Calculated properties

GFN1-xTB (tight binding) predicts that B₄AsN₃ (P-43m, cubic) has a transverse speed of sound in a polycrystal of 7.106 km/s and an elastic Debye temperature of 1180 K.
PET-OMAD-S (machine-learned potential) predicts that Re₂NbTaSi₈ (P-1, triclinic) has a transverse speed of sound in a polycrystal of 4.009 km/s and an elastic Debye temperature of 553.2 K.
PBEsol predicts that Cs2AgBiI4Br2 (I4/mmm) has a transverse speed of sound in a polycrystal of 1.308 km/s and an elastic Debye temperature of 127.8 K.
r²SCAN gives ordered CdSe₀.₇₅S₀.₂₅ (P-43m, cubic) a transverse speed of sound in a polycrystal of 1.714 km/s and an elastic Debye temperature of 189.3 K.